Computed values

At the r2SCAN meta-GGA level, the Nb-Cu-Ga compound Nb6CuGa in Pm-3, cubic shows an imaginary dielectric function ε2 (interband only) at 0.5 eV of 139, an imaginary dielectric function ε2 (interband only) at 0.75 eV of 62, an imaginary dielectric function ε2 (interband only) at 1 eV of 49, an imaginary dielectric function ε2 (interband only) at 1.25 eV of 37, an imaginary dielectric function ε2 (interband only) at 1.5 eV of 38 and an imaginary dielectric function ε2 (interband only) at 2 eV of 27.
According to r2SCAN meta-GGA, magnesium palladium phosphide (MgPd6P) in R-3, rhombohedral has an imaginary dielectric function ε2 (interband only) at 3 eV of 9.9 and an imaginary dielectric function ε2 (interband only) at 5 eV of 5.4.
According to r2SCAN meta-GGA, La6CS5 in C2/m, monoclinic has an imaginary dielectric function ε2 (interband only) at 3 eV of 2.7 and an imaginary dielectric function ε2 (interband only) at 5 eV of 4.4.
At the r2SCAN meta-GGA level, LaGa2Al2 in P4/nmm shows an imaginary dielectric function ε2 (interband only) at 0.5 eV of 82, an imaginary dielectric function ε2 (interband only) at 0.75 eV of 67, an imaginary dielectric function ε2 (interband only) at 1 eV of 48, an imaginary dielectric function ε2 (interband only) at 1.25 eV of 36, an imaginary dielectric function ε2 (interband only) at 1.5 eV of 31 and an imaginary dielectric function ε2 (interband only) at 2 eV of 26.
According to r2SCAN meta-GGA, SrMg2Au2 in I4/mmm has an imaginary dielectric function ε2 (interband only) at 3 eV of 3.7 and an imaginary dielectric function ε2 (interband only) at 5 eV of 3.6.
According to r2SCAN meta-GGA, copper oxide (Cu2O) in Imma, orthorhombic has an imaginary dielectric function ε2 (interband only) at 3 eV of 11 and an imaginary dielectric function ε2 (interband only) at 5 eV of 4.6.
According to r2SCAN meta-GGA, Mg4BiSbN in Cmcm has an imaginary dielectric function ε2 (interband only) at 0.5 eV of 33, an imaginary dielectric function ε2 (interband only) at 0.75 eV of 32, an imaginary dielectric function ε2 (interband only) at 1 eV of 12, an imaginary dielectric function ε2 (interband only) at 1.25 eV of 6.8, an imaginary dielectric function ε2 (interband only) at 1.5 eV of 3.6 and an imaginary dielectric function ε2 (interband only) at 2 eV of 2.8.
According to r2SCAN meta-GGA, Ni3Au2Al2 in R-3m has an imaginary dielectric function ε2 (interband only) at 0.5 eV of 60, an imaginary dielectric function ε2 (interband only) at 0.75 eV of 28, an imaginary dielectric function ε2 (interband only) at 1 eV of 29, an imaginary dielectric function ε2 (interband only) at 1.25 eV of 22, an imaginary dielectric function ε2 (interband only) at 1.5 eV of 19 and an imaginary dielectric function ε2 (interband only) at 2 eV of 12.
At the r2SCAN meta-GGA level, ordered Zr0.125Ti0.875N in Fm-3m, cubic shows an imaginary dielectric function ε2 (interband only) at 0.5 eV of 33, an imaginary dielectric function ε2 (interband only) at 0.75 eV of 9.5, an imaginary dielectric function ε2 (interband only) at 1 eV of 5.0, an imaginary dielectric function ε2 (interband only) at 1.25 eV of 3.8, an imaginary dielectric function ε2 (interband only) at 1.5 eV of 2.1 and an imaginary dielectric function ε2 (interband only) at 2 eV of 1.6.
At the r2SCAN meta-GGA level, the Sr-Zn-In-Sn compound SrZn2InSn in I4mm, tetragonal shows an imaginary dielectric function ε2 (interband only) at 3 eV of 17 and an imaginary dielectric function ε2 (interband only) at 5 eV of 4.8.
According to r2SCAN meta-GGA, CaNiSn in Pnma has an imaginary dielectric function ε2 (interband only) at 3 eV of 7.9 and an imaginary dielectric function ε2 (interband only) at 5 eV of 5.1.
According to r2SCAN meta-GGA, the Y-Mg-Pt compound YMg4Pt in Pmma, orthorhombic has an imaginary dielectric function ε2 (interband only) at 3 eV of 7.7 and an imaginary dielectric function ε2 (interband only) at 5 eV of 4.6.